Computed values

Compound  Case  Functional  Remark  O K-edge XANES onset energy at σ = 0.25 Mb [eV]  Center of gravity of the O K-edge absorption from 528 to 548 eV [eV]  Energy of the 1st of 4 peaks in the oxygen K-edge X-ray absorption spectrum [eV]  O K-edge NEXAFS peak energy (2nd peak out of 4) [eV]  hν at O K-edge XAS peak 3 of 4 [eV]  Oxygen K-edge absorption peak energy (4th of 4 peaks) [eV]
a-InGaZnO₄  O atom (neighbours Ga at 1.90 Å (which has 6 O), In at 2.03 Å (4 O), In at 2.09 Å (6 O)), undefected host, quenched structure no. 4, broadening width 1 eV, energies corrected to reproduce the experimental peak in ZnO  r2SCAN with half a core hole  such values missed their lab check; a learned potential made the glass  531.37  539.00  533.1  535.4  540.8  547.3